Computed values

According to r²SCAN with semicore states, a Zn atom (bonded to 4 O at 1.88 to 2.07 Å) in a-InZnO (In:Zn = 1:2) (sample 4, generated by quenching, no defect introduced) (remark: such values missed their lab check; a learned potential made the glass) has a ⁶⁷Zn quadrupolar coupling constant C_Q of 32.5 MHz. At the HSE06 on r²SCAN geometries level, a Zn atom (bonded to 3 O and 1 H; to 3 O without the defect; 1.64 Å from the defect) at interstitial H (charge -1; as H on metal; nearest metals Zn at 1.6 Å, Zn at 1.6 Å, Zn at 2.6 Å, Zn at 2.7 Å and Zn at 2.9 Å) in a-InZnO (In:Zn = 1:5) (remark: such values missed their lab check; a learned potential made the glass; the structure isn't a minimum in HSE06; usually not the lowest form at this charge; includes a lasting rearrangement of the glass; the sign means little, as η is near 1) shows a ⁶⁷Zn quadrupolar coupling constant C_Q of -12.0 MHz.